DFT results

compound, space group, case, theory, remark, energy of substitution [eV]
AuCu4Y, No. 216, "Sc_{Y}, 1/4 substitution", PET-OMat-S (machine-learned potential), -, 0.2
MgS3SeZn3, No. 160, "Ga_{Zn} (next to 4 S), 1/12 substitution", PET-OMat-S+D3(BJ) (machine-learned potential), -, 0.9
H3NaZn, No. 221, "Cd_{Na}, 1/8 substitution", PBE, doubtful: it includes the strain energy of another functional's geometry, 2.7
GeMg2O6Si, No. 146, "Cu_{Mg} (site 2 of 2), 1/8 substitution", PET-OMat-S (machine-learned potential), -, 5.1
C2NbTa, No. 187, "S_{C} (next to 3 Nb and 2 Ta), 1/16 substitution", revPBE, doubtful: it includes the strain energy of another functional's geometry, 1.4
Pt2Ga3, P-3m1, "Cu substituting for Pt, 1 in 12", PBEsol, doubtful, 1.3
AlCl6Ga, -, "Hg_{Ga} in a sheet, 1/4 substitution", SevenNet-l3i5 (machine-learned potential), -, 2.4
CdSSeZn, No. 160, "Al_{Zn} (next to 4 S), 1/8 substitution", PBEsol, -, 0.4
AsGeSe, -, "Al_{Ge} (site 2 of 2) in a sheet, 1/8 substitution", LDA, doubtful: it includes the strain energy of another functional's geometry, -0.1
N2SiTi, No. 166, "Mn_{Ti}, 1/7 substitution", PET-OMat-S (machine-learned potential), -, 2.1
C3NTi4, No. 221, "O_{N}, 1/4 substitution", SevenNet-l3i5 (machine-learned potential), -, -2.0
S2SeSn2Te, No. 156, "Sb_{Te}, -0.75% biaxial strain in the (0001) plane (indexed on the ordered cell), 1 in 4", PET-OMat-S (machine-learned potential), doubtful: it includes the strain energy of another functional's geometry, -0.1
RbLiO, P63/mmc, "Hg substituting for Li, 1 in 8", PBEsol, -, 3.2
barium titanium oxide, No. 221, "Ni_{Ti}, 1/8 substitution", LDA, -, 8.7
Cs2PdI6, Fm-3m, "Pt substituting for Pd, 1 in 4", r2SCAN, doubtful: it includes the strain energy of another functional's geometry, -0.4
Ce2ZrS6, P-3m1, "Y substituting for Ce, 1 in 8", PBEsol, -, 0.5